Simulation summary

hybrid DFT (HSE06) predicts that monoclinic Ba4CaCu2Cr4F28 (No. 5) has a theoretical E_gap of 1.4 eV.

r²SCAN+U gives triclinic CaU3Ti8O24 (No. 2) a theoretical E_gap of 1.2 eV.

hybrid DFT (HSE06) predicts that C10H9CuN3O6PV (P-1) has a theoretical E_gap of 2.7 eV.

hybrid DFT (HSE06) predicts that monoclinic Cs2Li2UTe4 (No. 12) has a theoretical E_gap of 1.7 eV.

r²SCAN+U gives tetragonal Cs2UI2Cl4 (No. 139) a theoretical E_gap of 1.8 eV.

hybrid DFT (HSE06) predicts that monoclinic Tl3Cr2PuS6 (No. 12) has a theoretical E_gap of 0.3 eV.

hybrid DFT (HSE06) gives orthorhombic CaSn2O3 (No. 62) a theoretical E_gap of 2.1 eV.

hybrid DFT (HSE06) predicts that monoclinic C11H14ClN3O (No. 4) has a theoretical E_gap of 4.1 eV.

hybrid DFT (HSE06) predicts that orthorhombic Cr2S2BrCl (No. 25) has a theoretical E_gap of 1.8 eV.

DFT (r2SCAN) gives tetragonal Sc2PdPt3Si4 (No. 115) a theoretical E_gap of 0.0 eV.

hybrid DFT (HSE06) predicts that monoclinic Sr2LaBiO6 (No. 14) has a theoretical E_gap of 3.5 eV.

hybrid DFT (HSE06) predicts that triclinic BaLaCoNbO6 (No. 1) has a theoretical E_gap of 3.7 eV.

hybrid DFT (HSE06) predicts that SrCo(PO4)2 (R-3) has a theoretical E_gap of 2.4 eV.

hybrid DFT (HSE06) predicts that monoclinic TlC3ON3 (No. 15) has a theoretical E_gap of 2.9 eV.

r²SCAN+rVV10 gives monoclinic Na3Mn4Te6 (No. 12) a theoretical E_gap of 0.0 eV.

hybrid DFT (HSE06) predicts that rhombohedral Ba3La3YSe8 (No. 166) has a theoretical E_gap of 0.0 eV.